{"formula": "Ta₂AlC", "sg": "P6₃/mmc, hexagonal", "case": "Ru diffusion via vacancies, on the Al sublattice, in a pair with one Al vacancy", "xc": "optB86b-vdW on r2SCAN geometries", "remark": "not checked against measurements; activation energies built on it missed their lab check", "migration barrier within the (001) plane [eV]": 0.93, "energy of the highest solute–vacancy exchange transition state above the lowest-energy solute–vacancy pair [eV]": 0.93}
{"formula": "InGaZnO₄ in the amorphous phase", "case": "In atom (bonded to 6 O; 3.70 Å from the defect) at an O vacancy (charge +2; the missing O was bonded to 3 In and 1 Zn; nearest metals In at 2.1 Å, Zn at 2.2 Å, In at 2.4 Å, In at 2.9 Å and Ga at 3.0 Å)", "xc": "r²SCAN", "remark": "such values missed their lab check, which had only other elements; a learned potential made the glass", "¹¹⁵In quadrupolar coupling constant C_Q [MHz]": 180, "asymmetry ηQ of the quadrupole coupling tensor": 0.47}
{"formula": "gas-phase dissociation Ir(acac)(C4H6) → Ir(C4H6) + acac", "case": "acac: acetylacetonato, ligand: butadiene", "xc": "B2GP-PLYP-D3(BJ)//ωB97X-D3(BJ)", "remark": "not checked against measurements", "bond strength (BDE, 0 K) [eV]": 5.42}
{"formula": "TiSi2", "sg": "Fddd", "case": "La migration by the vacancy mechanism, on Si's site, paired with a vacancy of Si, axes a < b < c", "xc": "optB86b-vdW on r2SCAN geometries", "remark": "not checked against measurements; may not be converged with the cell's size", "impurity–vacancy binding energy (positive if attractive) [eV]": 1.86}
{"formula": "the gas-phase ion-pair formation e⁻ + GeCl3I → GeCl3⁺ + I⁻ + e⁻", "xc": "B2GP-PLYP-D3(BJ)//ωB97X-D3(BJ)", "remark": "not checked against measurements", "Eth (thermochemical, 0 K) [eV]": 8.11}
{"formula": "C on In's site in free-standing monolayer InSe", "xc": "dielectric-dependent range-separated hybrid r2SCAN", "highest stable charge state [e]": 1, "lowest accessible stable charge state q [e]": -1}
{"formula": "amorphous oxide with a metal composition of In:Ga:Zn = 5:1:3", "case": "Ga atom (bonded to 4 O at 1.85 to 1.91 Å), undefected host, quenched structure no. 2", "xc": "r2SCAN with semicore states", "remark": "such values missed their lab check; a learned potential made the glass", "C_Q(⁷¹Ga) [MHz]": -13.6}
{"formula": "gas-phase reaction TaF5(OH2) → TaF5 + H2O", "xc": "a collision-limit estimate on CCSD(T)//PBE0-D3(BJ)", "remark": "not checked against measurements", "upper-bound log10 k(p→∞) at 200 °C, with k in s⁻¹": 6.8, "upper-bound log10 k(p→∞) at 300 °C, with k in s⁻¹": 8.4, "upper-bound log10 k(p→∞) at 400 °C, with k in s⁻¹": 9.6}
{"formula": "gaseous TiCl2(OMe)2", "case": "name: dichlorodimethoxotitanium", "xc": "ωB97X-D3(BJ)", "θ_O-Ti-O [°]": 109}
{"formula": "bare W(110)", "case": "full inhibitor layer of pinacolborane (bound by HBpin → BC6H12O2* + ½ H2), 1.48 nm² cell, 2.7 molecules per nm²", "xc": "rev-vdW-DF2//r2SCAN+rVV10", "remark": "r2SCAN+rVV10 missed its lab check on layers' densities and losses; this form may be reached only by further steps", "layer-averaged reaction energy per molecule [eV]": -1.60, "energy change on re-adsorption of the most loosely bound inhibitor molecule [eV]": -1.16}
{"formula": "4H-SiC(0001), with one H on each top Si atom", "case": "reaction Si-H* + MoOCl4 → Si-Cl* + MoHOCl3, 0.98 nm² cell, gas at 10 Pa", "xc": "transition-state theory on r2SCAN+rVV10", "remark": "this method missed its lab check on sticking probabilities; an electron probably moves on adsorption; on the hexagonally stacked one of this polytype's two terraces; with estimated vibrations", "common logarithm of the net per-site reaction rate in s⁻¹ at 150 °C, competition from other reactions ignored": -18.5, "common logarithm of the net per-site reaction rate in s⁻¹ at 250 °C, competition from other reactions ignored": -15.1, "common logarithm of the net per-site reaction rate in s⁻¹ at 350 °C, competition from other reactions ignored": -12.7, "common logarithm of the net per-site reaction rate in s⁻¹ at 450 °C, competition from other reactions ignored": -11.0}
{"formula": "amorphous In-Ga-Zn oxide (In:Ga:Zn = 2:1:1)", "case": "O atom (neighbours Ga at 1.83 Å (which has 4 O), Zn at 2.00 Å (4 O), Zn at 2.04 Å (4 O), In at 2.22 Å (5 O)), defect-free, quenched sample 7", "xc": "r²SCAN", "remark": "not checked against measurements; a learned potential made the glass", "initial-state O 1s core-level binding energy shift relative to the O average in the defect-free film [eV]": 0.07}
{"formula": "wurtzite ZnO", "sg": "P6₃mc, hexagonal", "case": "complex of interstitial H and substitutional N on the O site (Hᵢ–N_{O}), charge 0, Cs symmetry, atom: the defect's N, with 1 H and 4 Zn as neighbours", "xc": "r²SCAN", "highest single-atom vibrational wavenumber with all other atoms frozen [cm⁻¹]": 946, "single-atom vibrational frequency along the axis of intermediate stiffness with all other atoms frozen [cm⁻¹]": 449, "Einstein-oscillator wavenumber ν̃_E for one atom vibrating along its axis of smallest force constant in an otherwise rigid lattice [cm⁻¹]": 442}
{"formula": "fluorinated α-Al2O3(0001), with 5.1 terminal F and 5.1 bridging F per nm²", "case": "surface O atom (bonded to 3 Al; 2.4 Å below the surface's top heavy atom; one of 14 alike)", "xc": "PBEsol ΔSCF on r2SCAN+rVV10 geometries", "remark": "its lab check passed, but had no case like this", "oxygen 1s ionisation energy referred to the vacuum level and calibrated against one measured line [eV]": 539.16, "XPS chemical shift of O 1s from the substrate component [eV]": -0.28}
{"formula": "reaction Si2H6* + I* → SiH3SiH2* + HI* on Si-terminated TaSi2(10-12) precovered with 6.5 I per nm²", "case": "simulation cell of 1.53 nm² in the surface plane", "xc": "rev-vdW-DF2", "remark": "this method missed its lab check on clean surfaces' barriers; the barrier may be too high, as the path starts above the reactants' lowest state; the surface itself rearranges; the layer rearranges into a higher form than its reference, and a lower one may exist; the search may have missed a lower arrangement of the layer; the clean surface was searched harder than the layer; only an estimate, as no saddle converged; it binds differently on the clean surface", "change in transition-state energy from the clean surface, with both energies relative to the gas [eV]": 3.89}
{"formula": "Al2Y", "sg": "Fd-3m", "case": "Al-Y divacancy", "xc": "PBEsol", "remark": "not checked against measurements", "binding energy Eb for Al vacancy and Y vacancy (isolated defects minus complex) [eV]": 0.25}
{"formula": "adsorbed Ti(C₂H₅)Br₃ on Al-terminated Al₃Ti(110)", "xc": "rev-vdW-DF2", "Ti–H bond length in the adsorbate [angstrom]": 2.09, "d(C–C) in the adsorbate [angstrom]": 1.54}
{"formula": "Ir/h-BN free-standing monolayer with a pentagon-heptagon grain boundary, tilt angle 21.8°, homoelemental B-B bonds (one Ir atom)", "xc": "rev-vdW-DF2 on r2SCAN+rVV10 geometries", "remark": "the same calculation in r2SCAN+rVV10 missed its lab check", "E_ads at the most favorable site, referenced to the isolated atom, positive for binding [eV]": 3.54, "ETS − E_free atom for penetration through the sheet [eV]": -0.89, "energy change from an adatom on the pristine sheet to the most stable site [eV]": -2.55, "saddle-point energy for permeation through the sheet, relative to an adatom on the pristine sheet [eV]": 0.10}
{"formula": "anatase TiO2 with 2 Bi for Ti and 1 O vacancy in 12 formula units", "case": "lowest arrangement found, stress-free, space group P1, the ideal anatase cell's axes a ≤ b, single domain at 0 K and fixed strain", "xc": "r2SCAN+rVV10 with PBEsol's Born charges and ε∞", "remark": "this method missed its lab check; the anatase cell is partly reconstructed", "lowest eigenvalue of ε(0)": 21.1, "median eigenvalue of the static permittivity tensor εs": 29.0, "maximum principal static relative permittivity": 32.9}
{"formula": "gas-phase dissociative ionization e⁻ + dmp → (CH3)2NCH2CHCH2 + H⁺ + 2 e⁻", "case": "parent molecule: 3-dimethylaminopropyl radical", "xc": "PBE0-D3(BJ)//ωB97X-D3(BJ)", "remark": "not checked against measurements", "Eth (thermochemical, 0 K) [eV]": 15.14}
{"formula": "HfZrO₄", "sg": "P1̄, triclinic", "case": "substitutional Mg on the Hf site (MgHf), alloy with ordered site occupancies", "xc": "r²SCAN", "nearest-neighbour distance dNN of Mg (neighbour: O), charge 0 [angstrom]": 2.04, "off-center distance of the Mg dopant, charge state 0 [angstrom]": 0.24, "nearest-neighbour distance dNN of Mg (neighbour: O), charge -1 [angstrom]": 2.01, "off-center distance of the Mg dopant, charge state -1 [angstrom]": 0.18}
{"formula": "electron-impact fragmentation of MnCl(CO) gas into the cation Mn(CO)⁺ and the atomic anion Cl⁻", "xc": "r2SCAN-D4//ωB97X-D3(BJ)", "remark": "not checked against measurements", "Eth (thermochemical, 0 K) [eV]": 7.88}
{"formula": "gas-phase reaction GaMe2(StBu) → GaMe2(SH) + Me2C=CH2", "xc": "r2SCAN-D4//PBE0-D3(BJ)", "remark": "not checked against measurements", "ΔH_rxn at 298 K [kJ mol⁻¹]": 65.6}
{"formula": "α-cristobalite SiO₂ (101) with silanol number αOH = 4.9 nm⁻² (single silanols)", "case": "N atom (in C6H19N3Sb; bonded to H, 2 C and Sb) of reacted Sb(NMe2)3 (turned into C6H19N3Sb (with H from the slab, on O)), adsorbed at an areal density of 0.61/nm²", "xc": "HSE06 ΔSCF on r2SCAN+rVV10 geometries", "remark": "its lab check passed, but had no case like this; other products may be lower; less sure, as electrons probably drifted into a level that the hole pulls down", "nitrogen 1s ionisation energy referred to the adsorbate-free surface's vacuum level after calibration against a single measured line [eV]": 405.89}